Computed values

CCSD(T)//ωB97X-D3(BJ) gives the gas-phase ligand-exchange reaction BH2Br + SiH4 → BH3 + SiH3Br (remark: not checked against measurements) a ΔH_rxn at 298 K of 7.2 kJ/mol.
RPBE//rev-vdW-DF2 gives the reaction HI* + O* → OH* + I* on Al-terminated D023-ZrAl3(110) (remark: no saddle was found on the path) a barrier along the proposed path, relative to the separately adsorbed reactants of 0.02 eV.